DFT results

| formula | symmetry | functional | O K-edge XANES first-peak cross section (BSE) [Mb] |
|---|---|---|---|
| (OF2)(PF5) | P1 | the Bethe-Salpeter equation for an X-ray absorption spectrum (on r²SCAN's bands) | 10.06 |